[SevenNet-l3i5 (machine-learned potential)] AgCuAl4 in P4/mmm: G_VRH = 26.72 GPa, E_VRH = 72.53 GPa, second-order elastic constant C11 = 137.5 GPa, second-order elastic constant C12 = 59.04 GPa, second-order elastic constant C13 = 71.39 GPa, second-order elastic constant C33 = 94.24 GPa
[DFT-PBEsol] trigonal Cr1 N4 Nb1 W2 in P3m1, trigonal, -1% equibiaxial strain in (0001): volume = 9.5 Å^3/atom